DFT results

Calculations on KBTeO₅ (Pna2₁, #33) with DD-r²SCANH with spin-orbit coupling yield a theoretical energy gap of 5.88 eV.